Calculated properties

WAu5 (space group P-62m, no. 189) was studied in SG4, where its density of states within about 0.2 eV of the Fermi energy equals 0.572 states/eV per atom.
Within PET-OMat-S (machine-learned potential), Na2AgAuS2 (space group P-6m2) is found to have a lowest ω_opt(Γ) (< 0 if imaginary) of 34.38 cm^-1.
Within TASK, bismuth-I is found to have a density of states within about 0.2 eV of the Fermi energy of 0.035 states/eV per atom.
C4H8N2O3 (space group P21, no. 4) was studied in DFT-LDA, where its electron band mass equals 2.42 m0.